UV2O6 [P-31m]
functional: DFT-PBEsol
remark: doubtful
density of states N(E) averaged over approximately EF ± 0.4 eV: 0.746 states/eV per atom
spin polarisation in the vicinity of the Fermi level: 86.17 %

CoW3B3 [Cmcm], neutral B_i, supercell size: 42 atoms, reference: pure elements
functional: r2SCAN+rVV10
formation energy E_f: 3.91 eV

WAl3Sc3O12 [R3], neutral O_i, 38-atom simulation cell
functional: PBE0
calculated largest eigenvalue gap in the neighborhood of the Fermi level: 2.173 eV
calculated E_LUMO − E_HOMO: 0.000 eV
net spin magnetic moment per cell: 2 μB
highest spin magnetic moment among all atomic sites: 0.805 μB

Cu5Ni5Sc2 [Pmmm]
functional: optPBE-vdW
density of states N(E) averaged over approximately EF ± 0.4 eV: 0.715 states/eV per atom

MnFrBr3 [P6_3/mmc], (10-10)-oriented surface, t_film = 6.6 Å
functional: hybrid DFT (HSE06)
remark: not the ground state
net spin moment: 1.00 Bohr magnetons per atom

W7Co6 [R-3m], (10-11) surface, 4.1 Å film
functional: EAM (force field)
specific surface energy: 2.61 J m⁻²

MgPb3S2Se2 [Pmm2], neutral Pb vacancy (site 1 of 3), 32-atom cell, from the pure elements
functional: MS-B86bl
remark: doubtful: it includes the strain energy of another functional's geometry
formation energy E_f: 1.84 eV

Au2SiO3 [Cc]
functional: evGW0@PBEsol
median photon energy of the optical transitions: 7.964 eV